Calculated properties

* gas-phase silylation TaH3Cp2 + Si2H6 → TaH2(SiH3)Cp2 + SiH4: r2SCAN-D4//ωB97X-D3(BJ) (remark: not checked against measurements) activation enthalpy at 298 K relative to the separated reactants on the singlet surface 173.5 kJ mol⁻¹
* Ta5N6 (No. 193), F_{i} migration, at the highest-energy transition state for diffusion along [001], F coordinated by 3 Ta and 6 N: DFT (r2SCAN) (remark: the real crystal is probably full of vacancies, unlike this ideal one; rough, from a coarse k-mesh) relaxation volume 11.2 Å3
* amorphous GaZnO_x (Ga/Zn = 1/2), Zn atom (with a share of the trapped electrons; neighbours O at 1.96, 2.01 and 2.16 Å; nearest metal Ga at 2.61 Å; 1.9 Å from the defect) at an O vacancy holding one H (charge -1; as H on metal; the missing O was bonded to 1 Ga and 3 Zn; nearest metals Ga at 1.7 Å, Zn at 1.9 Å, Zn at 2.1 Å, Zn at 2.3 Å and Ga at 3.5 Å): DFT (r2SCAN) (remark: such values missed their lab check; a learned potential made the glass; metals trap two of the electrons, and in HSE06 such forms are almost never as stable as charge +1) zinc-67 quadrupolar coupling C_Q 18.6 MHz, electric field gradient asymmetry parameter 0.50
* subsurface interstitial H under the Si/Ti-terminated TiSi(210) surface, axes b < c < a, the most weakly bound atom of an adsorbed layer of 10.3 H atoms/nm² (10 per cell), with the others left on the surface, most stable site 2.15 to 4.3 Å deep: BEEF-vdW on rescaled rev-vdW-DF2 geometries (remark: the same calculation in rev-vdW-DF2 missed its lab check on pure metals) E − E(H on surface) 0.22 eV